We ran RPBE at r2SCAN's lattice on a substitutional Mg dopant next to interstitial C (Mg(C)–C(i)) in cubic diamond (C) (net charge -1, C1 with pseudo-Cs symmetry) and found that its average C–C bond length over 2 bonds to the defect C is 1.533 Å.